Simulation summary

bond scission step c-[C(CO)CHCHCHCH]* → c-[CCHCHCHCH]* + CO* on Rh(100) by RPBE//rev-vdW-DF2 (remark: not checked against measurements) => reaction energy with each species adsorbed separately -0.13 eV
(2×1)-reconstructed Si0.5Ge0.5(100) surface with each dimer atom terminated by one hydrogen atom, etch step (*Si)2SiH2 → the surface without it + SiH2(g) (SiH2 leaving; once the site has reacted with 1 H2), Si site, nearest neighbors before the step: H 1.49 Å, H 1.49 Å, Si 2.35 Å, Si 2.35 Å, bond broken: 2.35 Å, cell area: 1.22 nm² by rev-vdW-DF2//r2SCAN+rVV10 (remark: r2SCAN+rVV10 missed its lab check on desorption; one random arrangement of the alloy) => reaction energy ΔE with the products at infinite separation 4.37 eV
amorphous La2Si2O7, reaction La-O + H2 → La-H + H-O of one molecule with one La-O bond, at one 2.53 Å bond picked as typical, with the attacked La bonded to 8 O, and the leaving O to 4 La at angles of 93°, 103° and 111° to the bond by PBE0-D3(BJ) on r2SCAN+rVV10 geometries (remark: the same calculation in r2SCAN+rVV10 missed its lab check on reaction energies; a learned potential made the glass; other bonds change too; the search is unsure in glasses with a metal; counted from a lower form of the glass) => energy of the product minus that of the free molecule plus the empty glass 1.70 eV
the reaction CH3CCHNCH3* → CH3NCHCCH2* + H* on Al/Cu-terminated θ-CuAl2(101) by RPBE//rev-vdW-DF2 (remark: not checked against measurements; the surface itself rearranges) => reaction energy with each species adsorbed separately 0.22 eV
the reaction SiH3CH3* → SiH2CH3* + H* on Ni/Si-terminated NiSi(111) precovered with 2.6 PF3 per nm², 1.16 nm² cell by rev-vdW-DF2 (remark: not checked against measurements; the layer rearranges into a higher form than its reference, and a lower one may exist) => reaction energy with each species adsorbed separately -1.04 eV
the reaction CNH* → NH* + C* on Al-terminated NiAl(100) by r2SCAN+rVV10//rev-vdW-DF2 (remark: not checked against measurements) => reaction energy with each species adsorbed separately -0.81 eV
Si(100)-2×1 fully terminated by H–Si–Si–H dimers, reaction Si-H* + Ta(NtBu)(NEt2)3 → Si-Ta(NtBu)(NEt2)2* + HNEt2 (ligand exchange on a hydrogen-ended surface), in-plane supercell area of 1.18 nm² by HSE06-D3(BJ)//r2SCAN+rVV10 with a ωB97M-V cluster correction (remark: not checked against measurements) => reaction energy from separated reactants to separated products -0.14 eV
the reaction COOH* → CO* + OH* on Hf/N-terminated HfN(100) by optB88-vdW//rev-vdW-DF2 (remark: not checked against measurements) => reaction energy with each species adsorbed separately -0.75 eV
decomposition of N2O* into NO* and N* over Ir(111) with MeCp preadsorbed at 1.9 × 10¹⁴ cm⁻², in-plane cell area 1.61 nm² by r2SCAN+rVV10//rev-vdW-DF2 (remark: not checked against measurements) => reaction energy with each species adsorbed separately -1.11 eV
amorphous SiO2 with 1.4 free OH per nm², etch step (*O)3Si(OH) + HF(g) + NH3(g) → (*O)3SiF + H2O(g) + NH3(g) (HF replacing OH, with NH3 as the proton's relay), at the Si that starts bonded to O at 1.62, O at 1.64, O at 1.64 and O at 1.66 Å, whose 1.62 Å bond breaks, 1.45 nm² cell by HSE06-D3(BJ)//r2SCAN+rVV10 (remark: not checked against measurements; one patch of a glass that a learned potential made; one site of one small amorphous model; other bonds change too; the surface is metastable, as it has a lower form) => reaction energy from separated reactants to separated products -0.38 eV
reaction TiCpCl3* + SiCl3* → TiCpCl2* + SiCl4* on Si/Ti-terminated Ti5Si3(0001) by r2SCAN+rVV10//rev-vdW-DF2 (remark: this method puts whole depositions too far uphill; run without spin, with rev-vdW-DF2's change with spin added; the program warned about an electronic state; an adsorbate's ring lies on the surface, and has nearly left its metal) => reaction energy with each species adsorbed separately 0.01 eV
HI(ad) → H(ad) + I(ad) on the Al-terminated D0₂₃ ZrAl3(110) slab by rev-vdW-DF2 (remark: not checked against measurements) => reaction energy with each species adsorbed separately -1.87 eV
chlorine-terminated rutile TiO2 (110) facet with 2.6 bridging and 2.6 singly coordinated Cl per nm², etch step *TiCl2 + HF(g) → *TiCl2-F + H (on 1 O), where F is shared with Ti (HF splitting its H-F bond), site with four Ti–O bonds (1.83, 1.84, 1.96, 2.01 Å) and two Ti–Cl bonds (2.47, 2.50 Å) on one Ti in the starting structure, 1.15 nm² per cell by ωB97M-V//r2SCAN+rVV10 (remark: not checked against measurements; includes the strain of a crowded layer; other bonds change too; sensitive to the slab's thickness; the product isn't quite the equation's) => reaction energy referenced to the separated reactants -0.85 eV
bond cleavage in adsorbed SiClF3 yielding SiClF2* + F* on the Mo/Si termination of tetragonal MoSi2(110) by rev-vdW-DF2 (remark: not checked against measurements) => reaction energy with each species adsorbed separately -0.65 eV
*CH2CCHCO → *CHCCHCO + *H on the Al/Ru-terminated RuAl(110) facet by optB88-vdW//rev-vdW-DF2 (remark: not checked against measurements) => reaction energy with each species adsorbed separately -0.58 eV
*SiI4 → *SiI3 + *I on the Co/Si-terminated CoSi2(110) facet by RPBE//rev-vdW-DF2 (remark: not checked against measurements) => reaction energy with each species adsorbed separately -1.29 eV
reaction Al(CH3)2(Cp)* → Al(CH3)(Cp)* + CH3* on Al/Cu-terminated η2-CuAl(001) (axes b < c < a) by optB88-vdW//rev-vdW-DF2 (remark: this method puts whole depositions too far uphill) => reaction energy with each species adsorbed separately -0.18 eV